the indium aluminum selenide InAl₂Se₃ (C2/m) was studied in r2SCAN+D3(BJ), where its atomic volume equals 26.7 Å3/atom.
Within HSE06 hybrid DFT, Ga₅P₂As₃ (Cm) (at 6 GPa) is found to have an atomic volume of 20.5 Å3/atom.
Within PBEsol+D3, the cesium potassium lead fluoride CsKPbF₆ (P3m1) is found to have an atomic volume of 17.8 Å3/atom.
Within DFT (PBEsol), ZrTiCSe (R3m) is found to have a D(E) averaged from about 0.2 eV below to about 0.2 eV above EF of 0.174 states/eV per atom, an avg. Fermi velocity vF of 3.354 10⁵ m/s, a Hill-averaged shear modulus GH of 124.9 GPa, a VRH-averaged elastic modulus E of 301.3 GPa, a single-crystal elastic constant C11 of 315.5 GPa and a single-crystal elastic constant C12 of 80.43 GPa.
the magnesium tin oxide Mg₂SnO₄ (Cmc2₁) (at 5 GPa) was studied in r2SCAN+D3(BJ), where its computed E_gap equals 3.69 eV.
the zirconium tungsten nitride Zr₂WN₃ (C2/m) was studied in r2SCAN+rVV10, where its D(E) averaged from about 0.4 eV below to about 0.4 eV above EF equals 0.359 states/eV per atom.
Within PET-OMat-S (machine-learned potential), BaCaMgTe3 (Cmcm) (+3% biaxial strain in the (100) plane, other dimensions held) is found to have an E_strain of 8.414 meV atom⁻¹ and a direction-averaged in-plane stress σip (positive for tension) of 1.148 GPa.
Experimentally, HgWO4 (C2/c) has a formation enthalpy of -937 kJ/mol, or -1.62 eV/atom (298 K). the mercury tungsten oxide HgWO₄ (C2/c) was studied in r2SCAN meta-GGA, where its E_f equals -1.71 eV/atom.
intermetallic RuPb₂ (I4/mcm) (at 6 GPa) was studied in HSE06 hybrid DFT (remark: without LO-TO splitting), where its highest Γ-point phonon frequency equals 212 cm-1.
intermetallic Ti₅Pt₃ (P4̄m2) was studied in EAM (force field), where its single-crystal elastic constant C44 equals 19.31 GPa, its Poisson's ratio (Voigt–Reuss–Hill average) equals 0.399, its longitudinal acoustic velocity (polycrystalline average) equals 4.394 km s⁻¹, its transverse sound velocity vt of the polycrystalline aggregate equals 1.802 km s⁻¹ and its ΘD (elastic) equals 237.3 K.
Within vdW-DF2, Ag2CdGeSe3Te (Cm) is found to have a lowest optical phonon frequency at Γ (imaginary shown as negative) of 22.68 cm-1.
KClF₆ (R3̄) was studied in DFT (PBEsol), where its atomic volume equals 14.7 Å3/atom.